According to DFT-LDA, rutile VO2(001) surface (P42/mnm) (7.1 Å thin film) (remark: doubtful: it includes the strain energy of another functional's geometry) has a surface energy of 1.6 J/m2.